crystal	symmetry	method	lightness (L*)	a* coordinate in CIELAB color space	b*	C* value in CIELAB color space
Al3Ge3Sc	R-3	DFT (r2SCAN)	75	0.00	-2	2
Nb5Ru6Sn	Immm	DFT (r2SCAN)	81	0.00	-1	1